DFT results

Formula; Symmetry; Functional; E_form [eV atom⁻¹]; experiment
monoclinic BaMn3S4; P2/c; GGA-PBE; -1.05; -
orthorhombic Li12O5(O2); Cmmm; r²SCAN; -1.82; -
Cr3CN; Cmcm; r²SCAN; -0.22; -
monoclinic Fe2O3; C2; r2SCAN+U; -1.62; Fe2O3 (R-3c): formation enthalpy = -823 kJ/mol, or -1.71 eV/atom (298 K)
monoclinic CuBr2; C2/m; rev-vdW-DF2; -0.31; formation enthalpy = -141.8 kJ/mol (298.15 K)
orthorhombic YGaAl; Pnma; r²SCAN; -0.65; -
YMg2Al; Cmcm; GGA-PBE; -0.18; -
SrFeO3; R3m; r²SCAN; -2.24; -